With LAK on r2SCAN geometries, we obtain for an O atom (bonded to 2 In and 1 Ga; 1.66 Å from the defect) at interstitial H (charge +1; as a hydroxyl; nearest metals In at 2.4 Å, Ga at 2.4 Å, Ga at 2.5 Å, In at 2.6 Å and In at 3.8 Å) in amorphous ternary oxide containing indium and gallium in a mole ratio of 1 to 1 (remark: such values missed their lab check; a learned potential made the glass; the sign means little, as η is near 1) a ¹⁷O NMR quadrupolar coupling parameter C_Q of -3.82 MHz. Calculations on a silver-for-germanium substitution (AgGe) in argutite (germania) (charge -1, spin 1, about D2h symmetry, nucleus: Ge with 6 O at 1.82 to 1.92 Å, 3.46 Å from the atom with the most spin, mean of 4 alike) with HSE06 hybrid DFT (remark: the isotropic part lacks core polarization) yield an isotropic ⁷³Ge hyperfine constant of -0.83 MHz and a ⁷³Ge anisotropic hf coupling A_aniso (A∥ = A_iso + 2A_aniso) of -0.19 MHz. Calculations on a B atom (in BClHO; bonded to O and Cl, and to O of the surface) of the adsorbed product of the step O-BCl2* + H2O → O-BCl(OH)* + HCl (earlier: BCl3 binds at O-H and loses Cl as HCl) on amorphous InGaZnO4 surface with OH at an areal density of 6.9 nm⁻² (θ = 0.86 nm⁻²) with PBEsol ΔSCF on r2SCAN+rVV10 geometries (remark: its lab check passed, but had no case like this; one small patch, and a learned potential made the glass; the surface is metastable, as it has a lower form; the product may have lower forms) yield a binding energy E_b of the boron 1s level with respect to the vacuum level of the surface without adsorbates (calibrated to one measured line) of 196.76 eV. Calculations on an O atom (bonded to O, and to Ta of the surface; one of 2 alike) of intact adsorbed O3 on clean cubic TaN(100) in a distorted geometry (θ = 0.65 nm⁻²) with PBEsol ΔSCF on r2SCAN+rVV10 geometries (remark: not checked against measurements; the thin slab distorts; the surface is metastable, as it has a lower form; the slab is probably too thin, so it may be 0.4 eV off; at best metastable, as a reacted form is lower) yield an O 1s XPS BE shift (ref. O bonded to O in O3 gas, adsorbate-free surface WF added) of -6.94 eV. Calculations on a C atom (bonded to 3 H and C; C-C 1.52 Å) of intact adsorbed iPrOH on C-type (bixbyite) In2O3(111) without adsorbates (θ = 0.56 nm⁻²) with PBEsol ΔSCF on r2SCAN+rVV10 geometries (remark: not checked against measurements) yield a core-level C 1s binding-energy shift (relative to C bonded to 3 H and C in gaseous iPrOH, 1.52 Å from its heavy neighbour) of -0.63 eV. With r2SCAN+rVV10, we obtain for the band of the bend of CH bonded to two C and Hf (mixed with the C-C stretch of CH bonded to two C and Hf; the 3rd highest in wavenumber of 6 such; 4 modes per cell) at the reacting site after the step O-H* + HfCp2Cl2 → O-Hf(C5H5)2Cl* + HCl on (101)-oriented alpha-cristobalite SiO2 with 4.9 Q3 Si-OH surface sites per nm² (slab model with a cell area of 1.6 nm²) (remark: such values missed their lab check in r2SCAN+rVV10; the product may have lower forms) a harmonic wavenumber of the lowest mode in the band of 1081 cm-1 and a highest harmonic frequency in the band of 1092 cm-1. Calculations on a surface Ti atom (bonded to 5 N, and to Ga of the adsorbate; level with the adsorbate-free surface's top heavy atom) beside the adsorbed product of the step GaMe3 → GaMe2* + Me* on TiN(100) (clean surface) (θ = 0.86 nm⁻²) with r2SCAN on r2SCAN+rVV10 geometries (remark: the program warned about the relaxation's electronic state; the product may have lower forms) yield a ground-state QTAIM charge of Ti of 1.72 e and a q_Bader(Ti) with the core hole (hole charge included) of 1.35 e. With HSE06 on r2SCAN geometries, we obtain for a Ga atom (with a share of the trapped electrons; neighbours O at 1.85, 1.90 and 1.95 Å; nearest metal Ga at 2.44 Å; 1.77 Å from the defect) at an O vacancy (charge 0; the missing O was bonded to 2 In and 2 Ga; nearest metals Ga at 1.7 Å, Ga at 1.8 Å, In at 2.0 Å, In at 2.4 Å and In at 3.5 Å) in amorphous In-Ga-Zn oxide (In:Ga:Zn = 3:2:1) (remark: such values missed their lab check; a learned potential made the glass; includes a lasting rearrangement of the glass; the sign means little, as η is near 1) a ⁷¹Ga QCC (C_Q) of 19.4 MHz and a quadrupolar asymmetry of 0.92. Calculations on an In atom (bonded to 6 O; 2.61 Å from the defect) at an O vacancy holding two H (charge +2; as one H on metal and a hydroxyl; the missing O was bonded to 4 In; nearest metals In at 1.9 Å, In at 2.0 Å, In at 2.4 Å, In at 2.6 Å and In at 3.3 Å) in amorphous ternary oxide containing indium and zinc in a mole ratio of 2 to 1 with LAK on r2SCAN geometries (remark: such values missed their lab check, which had only other elements; a learned potential made the glass; includes a lasting rearrangement of the glass; the sign means little, as η is near 1) yield a ¹¹⁵In C_Q of 183 MHz. With r2SCAN meta-GGA, we obtain for a nitrogen-for-oxygen substitution (NO) in anatase (titanium dioxide) (total magnetic moment 1 μB for q = +6 and 0 μB for q = +5, metastable configuration at q = +5) (remark: it has rearranged away from the named sites; one charge is never the lowest (negative U); an unsure charge correction; the host also self-traps holes; from an extrapolated curve; such barriers missed their lab check, and real ones can be far lower) a classical hole-capture energy barrier from the crossing of the configuration-coordinate curves, initial charge +5 of 0.06 eV and a Marcus barrier height for hole trapping at the defect with charge +5 of 0.07 eV. Calculations on a Hf atom (bonded to 5 O at 1.97 to 2.09 Å; 3.8 Å from the defect's centre; 1.5 Å into the orthorhombic Hf0.5Zr0.5O2 from the interface) at an O vacancy with added N (charge +5; 1.0 Å into the amorphous SiO2 from the interface) in a stack of o-Hf0.5Zr0.5O2(100) on a-SiO2 with HSE06 hybrid DFT (remark: one small model of the interface; the alloy is an ordered stand-in; includes a wider rearrangement of the stack; atoms move off their sites; the passivant doesn't stay bonded at the defect) yield a net charge on Hf from ground-state IAO population analysis of 1.57 e. Calculations on bismuth diffusion along the Σ5 (310)[001] symmetric tilt grain boundary in fcc rhodium with RPBE (remark: the same calculation in r2SCAN missed its lab check; may depend on the cell's width) yield a migration energy of the Bi interstitial or interstitialcy along [001] of 1.25 eV and a migration energy of the Bi interstitial or interstitialcy along [1-30] of 1.30 eV. With B3LYP-D4/C-PCM, we obtain for the first transition state in the aqueous cleavage of the Si-O bond of Si(OSiH3)(OH)2-OSiH3 (a cluster model of SiO2) by water (4 further explicit waters, in pure water, associative path; at this point: Si-O forms) a length of the Si–O bond to the leaving group of 1.644 angstrom, a magnitude of the unstable-mode frequency of 112 cm-1, an internuclear distance of the nascent Si–O bond of 2.284 angstrom and a ∠(forming bond, bond to LG) of 79 degrees. Calculations on a bilayer of ZrSSe (S-Zr-Se from the bottom) on ZrSe2 in AbC AbC stacking (sites lettered from the bottom, anions in capitals, strained to a common lattice) with DFT-LDA (remark: not checked against measurements; rough, as the gap is nearly or fully closed) yield an interlayer separation measured between the facing planes of atoms of 2.798 angstrom, an electrostatic potential offset between vacuum plateaus (top minus bottom) of -43.7 mV, an interlayer shear phonon frequency with the layers treated as rigid of 19.3 cm-1 and a LB mode frequency (rigid-layer approximation) of 39.4 cm-1. Calculations on a Zn atom (bonded to 4 O; 1.80 Å from the defect) at an O vacancy (charge +2; the missing O was bonded to 1 Ga and 3 Zn; nearest metals Zn at 1.8 Å, Zn at 2.1 Å, Zn at 2.3 Å, Ga at 2.5 Å and Zn at 3.2 Å) in amorphous Ga-Zn oxide (Ga:Zn = 1:5) with r2SCAN meta-GGA (remark: such values missed their lab check; a learned potential made the glass) yield a ⁶⁷Zn NQCC (C_Q) of 18.9 MHz and a quadrupolar asymmetry of 0.33. Calculations on substitutional Si on the C site near the SiO2/4H-SiC(11-20) interface (in 4H-SiC, 3.8 Å from interface 1, site coordinated by 4 Si) with HISS (remark: one site in one model; the same calculation in HSE06 missed its lab check) yield an effective correlation energy U for defect charge q = +1 of 0.54 eV. With LC-ωPBE-D3(BJ)/SMD//B3LYP-D4, we obtain for aqueous-phase acidic hydrolysis of the silicon–nitrogen bond by H3O⁺ in silicon nitride modeled as the SiF3-N(SiH3)2 cluster (explicit solvation by 2 further H2O, 1 mol dm⁻³ etchant, by an associative mechanism) (remark: this method missed its lab check; ωB97M-V's Si-N barriers are far below those from measured etch rates) a largest free energy barrier at 25 °C measured from the reactants or any preceding minimum of 70.6 kJ/mol and a log10 k (Eyring, per bond, k in s⁻¹, 25 °C, 1 M etchant) of 0.4. Calculations on a C atom (in C2H6N; bonded to 3 H and N; one of 2 alike) of the adsorbed product of the step Hf(NMe2)4 → Hf(NMe2)3* + NMe2* on clean m-HfO2(-111) (θ = 0.76 nm⁻²) with PBEsol ΔSCF on r2SCAN+rVV10 geometries (remark: not checked against measurements; the product may have lower forms) yield a core-level C 1s binding-energy shift relative to C bonded to 3 H and N in gaseous Hf(NMe2)4, a mean over 8 such atoms of -0.99 eV. With DD-r2SCAN, we obtain for a rhenium-for-titanium substitution (ReTi) in antiferrodistortive STO (μ_tot(q = +2) = 1 μB, μ_tot(q = +1) = 2 μB) (remark: the carrier changes its orbital on the way; depends on the cell's size; may include a distortion of the host itself; from an extrapolated curve; such barriers missed their lab check, and real ones can be far lower) a classical thermal barrier for electron capture from the 1D configuration-coordinate model, starting charge state +2 of 0.04 eV and a classical hole-capture energy barrier from the crossing of the configuration-coordinate curves, initial charge +1 of 0.62 eV. Calculations on a Ga atom (bonded to 4 O; 3.81 Å from the defect) at an O vacancy (charge +2; the missing O was bonded to 2 Ga and 1 Zn; nearest metals Ga at 2.0 Å, Ga at 2.4 Å, Zn at 2.9 Å, Ga at 3.0 Å and Zn at 3.7 Å) in amorphous ternary oxide containing gallium and zinc in a mole ratio of 2 to 1 with r2SCAN meta-GGA (remark: not checked against measurements; a learned potential made the glass; includes a lasting rearrangement of the glass; without the cell's charged background, about 0.2 eV higher per unit of positive charge; with the core hole its sign may differ) yield an initial-state Ga 1s core-level binding energy shift relative to the Ga average in the defect-free film of 0.16 eV and a change in the atom's initial-state Ga 1s binding energy on introducing the defect of 0.03 eV. Calculations on a niobium–oxygen defect pair (Nb_Zr–O_i) in monoclinic zirconium dioxide (P2_1/c) (charge 0, spin 1/2, about C1 symmetry, nucleus: Zr with 8 O at 2.07 to 2.36 Å, 2.12 Å from the atom with the most spin) with r2SCAN on HSE06 geometries (remark: this charge is never the stable one; the isotropic part lacks core polarization; in a test radical the isotropic part was over 25% off the all-electron value) yield an axial hyperfine parameter b of ⁹¹Zr (defined by A∥ = a + 2b) of 0.38 MHz. With DFT-LDA, we obtain for polar orthorhombic (Pca21) Hf0.5Zr0.5O2 with Sc on 3.12% of the cation sites and H on 1.56% of the anion sites (stress-free, one quasi-random Zr16Hf15ScO63H cell, uniform polarization reversal with oxygen crossing the cation planes, through Pbcm) (remark: the same calculation in r2SCAN+rVV10 missed its lab check; real films switch at far lower fields) a theoretical intrinsic coercivity from the steepest slope of the polarization-reversal path, forward of 15.9 MV/cm and an intrinsic coercive field from max. dE/dP along the path, backward switching of 15.9 MV/cm. Calculations on a pair of substitutional tantalum (replacing molybdenum) and interstitial hydrogen atoms in Mo (molybdenum) (Im-3m) (108-site cell, d_pair = 2.85 Å, 2 host neighbors in common, CN(H–Mo) = 4) with RPBE on rescaled r2SCAN geometries (remark: not checked against measurements) yield a binding energy (positive for attraction) of 0.044 eV. Calculations on a boron–hydrogen defect pair (B_C–H_i) in 3C-silicon carbide (F-43m) (3C polytype, charge 0, C2v symmetry, local vibrational mode: the 3rd highest of 3, in a phonon gap) with HSE06 at r2SCAN's lattice (remark: its lab check passed, but had no case like this) yield a harmonic frequency of 727 cm-1. Calculations on the gas-phase dissociative ionization e⁻ + PMe2(NiPr2) → PMe2 + NiPr2⁺ (rearranged) + 2 e⁻ with ωB97M-V//ωB97X-D3(BJ) (remark: not checked against measurements) yield a thermochemical threshold at 0 K of 7.57 eV. Calculations on an interstitial silicon atom (Si_i) in normal spinel magnesium aluminate with DD-RSH-CAM (remark: a lower state may be missing; the host's gap may be too wide; this method missed its lab check) yield a (2+/0) thermodynamic transition level above the valence band edge of 6.93 eV, a (2+/0) thermodynamic transition level below the conduction band edge of 2.30 eV, a (0/1-) thermodynamic transition level above the valence band edge of 7.31 eV, a (0/1-) thermodynamic transition level below the conduction band edge of 1.92 eV, a (1-/2-) thermodynamic transition level above the valence band edge of 7.76 eV and a (1-/2-) thermodynamic transition level below the conduction band edge of 1.47 eV. With r2SCAN+rVV10, we obtain for α-In2Se3-type monolayer In2S2Se (S-In-S-In-Se, bottom to top) (polar form: fourfold metal down, structure: reversed, fourfold metal up, lattice of the polar form) (remark: not checked against measurements) a shortest In–S bond length for 6-coordinate In of 2.55 angstrom, a distance from 6-coordinate In to its farthest S neighbor of 2.78 angstrom, an In–S distance at In with 4 neighbours of 2.38 angstrom and an In–Se distance at In with 4 neighbours of 2.61 angstrom. With HSE06 + one-dimensional multiphonon theory, we obtain for sulfur at a substitutional site (SC) in diamond (carbon) (μ_tot(q = 0) = 0 μB, μ_tot(q = -1) = 1 μB) (remark: such values missed their lab check badly, and real capture can be far faster) an electron trapping cross-section at 300 K, direct multiphonon mechanism, trap charge 0 before capture of 1.8e-15 cm², an electron trapping cross-section at 150 K, direct multiphonon mechanism, trap charge 0 before capture of 2.7e-15 cm², an electron trapping cross-section at 450 K, direct multiphonon mechanism, trap charge 0 before capture of 1.4e-15 cm², a C_n (300 K, direct multiphonon capture, defect charge q = 0 before capture) of 3e-08 cm³/s and an apparent activation energy for thermally activated electron capture, from σ_n(T) near 300 K, capture at charge 0 of -0.02 eV. With PBEsol on rescaled r2SCAN geometries, we obtain for a freestanding (11-20) thin film (t = 0.65 nm) of MoP (molybdenum phosphide) (P-6m2) (slab of 4 atomic layers, ordered Cl adlayer (5.6 atoms/nm²) on the top surface) (remark: this method missed its lab check on elements' work functions) a work function Φ averaged over both faces of 4.79 eV. With r2SCAN+rVV10, we obtain for the reaction GeCl4(g) + H* → GeCl3* + HCl(g) (exchange with a surface group; the two bonds swap partners) at a surface Ge atom next to Ge on H-terminated Si(001)-(2×1) (computational cell spanning 2.36 nm^2) an outward dipole moment change Δμ per cell after the reaction step, relative to the surface before it, excluding any gas-phase product of -0.43 e Å. Calculations on a Zn atom (bonded to 4 O; 2.30 Å from the defect) at an O vacancy holding two H (charge +2; as one H on metal and a hydroxyl; the missing O was bonded to 2 In and 2 Zn; nearest metals In at 2.1 Å, Zn at 2.1 Å, Zn at 2.4 Å, In at 2.8 Å and Zn at 3.0 Å) in amorphous In-Zn oxide (In:Zn = 1:2) with HSE06 on r2SCAN geometries (remark: such values missed their lab check; a learned potential made the glass) yield a ⁶⁷Zn NQCC (C_Q) of -27.8 MHz. Calculations on Ca on Ti's site in TiSi (Pnma) (rich limits set by the pure elements or spontaneous vacancies, ignoring other compounds) with PBEsol on r2SCAN geometries (remark: not checked against measurements) yield a solution energy of Ca under Ti-rich conditions, relative to bulk Ca of 2.37 eV and a solution energy of Ca under Si-rich conditions, relative to bulk Ca of 0.66 eV.